DFT results

MgPd6Au (P4/mmm) was studied in EAM (force field), where its G_VRH equals 34.64 GPa, its isotropic Young's modulus in the Voigt–Reuss–Hill (VRH) scheme equals 96.53 GPa, its C11 equals 172.9 GPa, its C12 equals 137.1 GPa, its C13 equals 139.7 GPa and its C33 equals 180.9 GPa. Within GFN1-xTB (tight binding), Ga2AlP3 (P3m1) is found to have an atomic volume of 22.1 Å³ per atom. Within MACE-MPA-0 (machine-learned potential), TiP (Fm-3m) (started as rocksalt) is found to have a heat of formation of -1.14 eV atom⁻¹. When TiP (P63/mmc) is measured, the formation enthalpy is -282.8 kJ/mol (298 K, relative to red phosphorus). Within LDA, ordered Mg0.5Zn0.5Te (P-4m2, no. 115) is found to have a computed Eg (direct) of 1.431 eV. MoVN2 (P-6m2) (on the lattice of MoNbN2) was studied in rSCAN, where its computed band-gap energy equals 0.00 eV. Within PBEsol, C2HfSi (R3m, no. 160) is found to have an a-axis lattice constant of 3.281 Å, a c-axis lattice parameter of 16.68 Å, a ρ_calc of 7.384 g/cm^3, a nearest-neighbor distance averaged over all atoms of 1.964 Å, a shortest center-to-vertex distance in the Hf coordination polyhedron of 2.093 Å and a longest Hf–neighbour distance in the first coordination sphere of 2.206 Å. ordered Zr0.25Ti0.75O2 (C222, no. 21) (+2% uniaxial strain along [001]) was studied in PBE, where its longest O–neighbour distance in the first coordination sphere equals 2.122 Å and its avg. transverse strain εT equals -0.830 %. rutile F2Ni (-2.4% biaxial strain in the (001) plane) was studied in PBEsol, where its largest atomic spin magnetic moment equals 1.611 Bohr magnetons, its strain-induced change in total energy equals 7.814 meV atom⁻¹ and its ⟨σ∥⟩ (tension positive) equals -4.439 GPa. Experimentally, unstrained F2Ni (tetragonal, P42/mnm) has an ordered moment of 2 μB (for Ni, 23 K). Within r²SCAN, ordered In0.875Al0.125N (Pm, no. 6) (-1% biaxial strain in the (001) plane) is found to have a longest In–neighbour distance in the first coordination sphere of 2.238 Å and an εzz (z normal to the (001) plane) of 0.744 %. L12 FeNi3 (Pm-3m, no. 221) was studied in LDA, where its a-axis lattice constant equals 3.449 Å, its ρ_calc equals 9.386 g/cm^3, its nearest-neighbor distance averaged over all atoms equals 2.439 Å, its shortest center-to-vertex distance in the Ni coordination polyhedron equals 2.439 Å and its longest Ni–neighbour distance in the first coordination sphere equals 2.439 Å. When FeNi3 (Pm-3m) is measured, a = 3.54 Å (L1_2). SnGe (F-43m) (at 4 GPa) was studied in PBEsol, where its atomic volume equals 26.7 Å³ per atom. Within Stillinger-Weber (force field), CdHg2Te8Zn5 (Pm, no. 6) is found to have a G_VRH of 19.29 GPa, an isotropic Young's modulus in the Voigt–Reuss–Hill (VRH) scheme of 51.33 GPa, a polycrystalline Poisson's ratio ν (Hill average) of 0.330, a polycrystalline longitudinal elastic wave velocity vl of 3.453 km s⁻¹, a polycrystalline transverse sound velocity of 1.739 km s⁻¹ and a ΘD (elastic) of 186.3 K.